Calculated properties

| Crystal | System | Functional | Remark | Reaction energy with each species adsorbed separately [eV] |
|---|---|---|---|---|
| CH2C(O)CHCC* + O* -> CHC(O)CHCC* + OH* on Rh (100) | - | optB88-vdW//rev-vdW-DF2 | not checked against measurements | 0.36 |
| dissociation of adsorbed CH3CH2I into adsorbed C2H5 and I on CO-precovered Ru(0001) (9.8 CO per nm²) | 1.02 nm² cell | optB88-vdW//rev-vdW-DF2 | not checked against measurements | -0.60 |